First-principles data

DFT-PBEsol gives InScN2 in P-6m2 an energy relative to the P-3m1 order with 50% unlike pairs of 33.52 meV/atom.